Simulation summary

Compound & System & Method & Remark & Result \\
\hline
O vacancy with added Cl near the amorphous HfO$_2$/amorphous In$_2$O$_3$ interface & z = 2.4 Å into amorphous In$_2$O$_3$, with z = 0 at interface 1 & HSE06 & one site in one model & total spin magnetisation in charge state +3 0.00 Bohr magnetons; distance from the Cl atom to its nearest bonded neighbor, O, in the +3 charge state 1.63 Å; intrinsic atomic orbital (IAO) partial charge of Cl in charge state +3 0.45 e \\
SiO$_2$ layer on Si(110) & Si dangling bond (backed by three Si, a centre of the Pb family) near the interface, Si side of interface 1, d = 1.0 Å & HSE06 & one site in one model & total spin magnetisation in charge state 0 1 Bohr magnetons; d(Si–Si), shortest bond of the Si atom, q = 0 2.328 Å; intrinsic atomic orbital (IAO) partial charge of Si in charge state 0 -0.09 e; largest Hirshfeld-projected spin on any one atom, an Si atom, charge state 0 0.57 Bohr magnetons \\
interstitial H atom close to the interface between SiO$_2$ and 4H-SiC(1-100) & 0.1 Å into the 4H-SiC from interface 1, bonded to 1 O at charge +1, bonded to 1 O at charge -1 & HSE06 & one site in one model & total spin magnetisation in charge state 0 1 Bohr magnetons; distance from the H atom to its nearest bonded neighbor, C, in the 0 charge state 1.097 Å; intrinsic atomic orbital (IAO) partial charge of H in charge state 0 0.21 e; largest Hirshfeld-projected spin on any one atom, an Si atom, charge state 0 0.62 Bohr magnetons \\
interstitial H atom close to the interface between Al$_2$O$_3$ and 4H-SiC(0001) & 3.7 Å into the amorphous Al2O3 from interface 1, the Si face, (0001), of 4H-SiC against Al2O3, bonded to 1 O at charge +1, bonded to 2 Al at charge -1 & HSE06 & one site in one model; its depth differs with its charge & total spin magnetisation in charge state -1 0.00 Bohr magnetons; distance from the H atom to its nearest bonded neighbor, Al, in the -1 charge state 1.706 Å; intrinsic atomic orbital (IAO) partial charge of H in charge state -1 -0.28 e \\
O vacancy with added N near the amorphous HfO$_2$/amorphous InGaZn$_4$O$_7$ interface & z = 0.2 Å into amorphous HfO$_2$, with z = 0 at interface 1 & HSE06 & one site in one model & total spin magnetisation in charge state 0 1 Bohr magnetons; distance from the N atom to its nearest bonded neighbor, Zn, in the 0 charge state 2.007 Å; intrinsic atomic orbital (IAO) partial charge of N in charge state 0 -0.88 e; largest Hirshfeld-projected spin on any one atom, an N atom, charge state 0 0.77 Bohr magnetons \\
Si_Hf near the a-HfO$_2$/a-InGaZnO$_4$ interface & d = 2.5 Å from interface 2 into a-HfO$_2$, local coordination 6 × O & HSE06 & one site in one model & total spin magnetisation in charge state +1 1 Bohr magnetons; distance from the Si atom to its nearest bonded neighbor, O, in the +1 charge state 1.615 Å; intrinsic atomic orbital (IAO) partial charge of Si in charge state +1 1.70 e; largest Hirshfeld-projected spin on any one atom, an O atom, charge state +1 0.53 Bohr magnetons \\
near-interface N vacancy in SiO$_2$/Si$_3$N$_4$ & d = 1.1 Å from interface 2 into a-Si$_3$N$_4$, local coordination 3 × Si & HSE06 & one site in one model; the defect moves or rebonds away from this site & total spin magnetisation in charge state +1 0.00 Bohr magnetons; closest Si–Si distance across the vacancy at charge +1 2.77 Å \\
interstitial sulfur embedded within a suspended 2H-phase WS$_2$ monolayer subjected to 4% equibiaxial tension & - & HSE06 & the same atoms are lower as another defect; such sites, shapes and spins missed their lab check & total spin moment, charge state +1 1 Bohr magnetons; total spin moment, charge state 0 0.0 Bohr magnetons; total spin moment, charge state -1 1 Bohr magnetons; total spin moment, charge state -2 0.0 Bohr magnetons \\
an O vacancy with 2 N in place of 2 O beside it near the interface of amorphous Al2O3 on amorphous InGaZnO4 & 1.2 Å into the amorphous Al2O3 from interface 1 & HSE06 & one site in one model & total spin magnetisation in charge state +4 2 Bohr magnetons; largest Hirshfeld-projected spin on any one atom, an N atom, charge state +4 1.32 Bohr magnetons \\
O vacancy with added H near the amorphous SiO$_2$/amorphous InGaZnO$_4$ interface & z = 6.3 Å into amorphous InGaZnO$_4$, with z = 0 at interface 2 & HSE06 & one site in one model; the passivant doesn't stay bonded at the defect & total spin magnetisation in charge state +3 0.00 Bohr magnetons; distance from the H atom to its nearest bonded neighbor, O, in the +3 charge state 0.963 Å; intrinsic atomic orbital (IAO) partial charge of H in charge state +3 0.38 e \\
In_B–H_ad complex in free-standing monolayer h-BN & - & HSE06 & such sites, shapes and spins missed their lab check & total spin moment, charge state +1 0.0 Bohr magnetons; nearest-neighbour In–N distance in charge state +1 1.97 Å; q$_{Bader}$(In), charge state +1 1.61 e; nearest-neighbour H–N distance in charge state +1 1.02 Å; q$_{Bader}$(H), charge state +1 0.42 e; total spin moment, charge state 0 1 Bohr magnetons \\
a vacancy of Mo beside an adatom of H in free-standing monolayer 2H-MoTe2 & - & HSE06 & the same atoms are lower as another defect; the spin is unsure; may be a broken-symmetry spin state; such sites, shapes and spins missed their lab check & total spin moment, charge state -1 0.0 Bohr magnetons \\